## amorphous La2Si2O7, reaction La-O + HBr → La-Br + H-O of one molecule with one La-O bond, at one 2.64 Å bond picked for a low product, with the attacked La bonded to 9 O, and the leaving O to 3 La at angles of 95° and 138° to the bond, in the product
r²SCAN+rVV10 results
remark: a learned potential made the glass; other bonds change too; the molecule falls apart with no barrier; the attacked bond doesn't fully break
distance from the attacked La to the leaving O: 3.03 Å
distance from the attacked La to the molecule's Br: 3.65 Å
distance from the molecule's Br to the transferred H: 2.91 Å
distance from the leaving O to the transferred H: 0.98 Å